Calculated properties

Co2Nb (Fd-3m) / DFT-HSE06 / N(E) within ~0.4 eV of EF: 0.870 states/eV per atom
Ti2NbRuAl4 (Pmmm) / HSEsol / N(E) within ~0.4 eV of EF: 0.490 states/eV per atom
Y4O (Pm-3m), N_{O} center, 1 in 8 / DFT-r2SCAN / N(E) within ~0.4 eV of EF: 1.194 states/eV per atom
AgSrSi (P63/mmc), Ca_{Sr} center, 1 in 8 / DFT-r2SCAN / N(E) within ~0.4 eV of EF: 0.669 states/eV per atom
Al2Cu2AgPt3 (Pmmm), neutral V_{Al} center, 32-atom cell / HISS / N(E) within ~0.4 eV of EF: 0.198 states/eV per atom
Sc4SbS2 (P21/m), neutral V_{Sb} center, 28-atom cell / optB88-vdW / N(E) within ~0.4 eV of EF: 0.722 states/eV per atom
BiRh3Mg3 (R-3m) / revTPSS / N(E) within ~0.4 eV of EF: 0.432 states/eV per atom
SnZnNb4C2 (P-6m2), neutral Zn_{Sn} center, 32-atom cell / r2SCAN+D3(BJ)-ATM / N(E) within ~0.4 eV of EF: 0.438 states/eV per atom
Pt2Co4MoTa (Amm2) / DFT-r2SCAN / N(E) within ~0.4 eV of EF: 0.554 states/eV per atom / spin polarization near the Fermi level: 8.61 % / largest atomic spin magnetic moment: 1.231 μB
MoW2NbS8 (P1) / DFT-PBEsol / N(E) within ~0.4 eV of EF: 0.281 states/eV per atom
Zr3MgN (Cmcm), Ti_{Zr} center (15-fold site), 1 in 18 / DFT-HSE06 / N(E) within ~0.4 eV of EF: 0.451 states/eV per atom
AuAl11Mn (Cm) / DFT-r2SCAN / N(E) within ~0.4 eV of EF: 0.410 states/eV per atom
Nb5Si3 (Fmmm), Cr_{Si} center (9-fold site), 1 in 12 / DFT-HSE06 / N(E) within ~0.4 eV of EF: 0.321 states/eV per atom
Al5Co4Fe (P4/mmm), neutral V_{Al} center (site 2 of 3), 40-atom cell / DFT-r2SCAN (remark: doubtful) / N(E) within ~0.4 eV of EF: 0.403 states/eV per atom / spin polarization near the Fermi level: -16.84 % / total magnetization of the cell: 7.876 μB / largest atomic spin magnetic moment: 2.455 μB
Ni2Nb (I4/mmm), neutral V_{Nb} center, 27-atom cell / DFT-PBEsol / N(E) within ~0.4 eV of EF: 0.877 states/eV per atom
Ga5ZnAg6 (C2/m), neutral V_{Ga} center (next to 6 Ag, 5 Ga and 1 Zn), 36-atom cell / DFT-PBEsol / N(E) within ~0.4 eV of EF: 0.332 states/eV per atom
MoP (P3m1) / SCAN / N(E) within ~0.4 eV of EF: 0.389 states/eV per atom
CuPd2Sc (P4/mmm), Zn_{Pd} center, 1 in 16 / DFT-PBEsol / N(E) within ~0.4 eV of EF: 0.484 states/eV per atom
InCo4Se8 (F-43m), neutral V_{Se} center (4-fold site), 26-atom cell / r2SCAN+rVV10 / N(E) within ~0.4 eV of EF: 0.539 states/eV per atom
GaZnCu6 (P-6m2), Au_{Cu} center (site 1 of 2), 1 in 18 / v2-sregTM / N(E) within ~0.4 eV of EF: 0.292 states/eV per atom
MoTiGe4 (Pmn21) / DFT (LDA) / N(E) within ~0.4 eV of EF: 0.580 states/eV per atom
Mg3Pt3Al2 (P63/mcm) / DFT-PBEsol / N(E) within ~0.4 eV of EF: 0.371 states/eV per atom
GaAuLa6 (C2/m), Zn_{Au} center, 1 in 4 / DFT-HSE06 / N(E) within ~0.4 eV of EF: 0.776 states/eV per atom
Sn4Ti6Zr (C2/m), Sb_{Sn} center (12-fold site), 1 in 12 / AM05 / N(E) within ~0.4 eV of EF: 1.049 states/eV per atom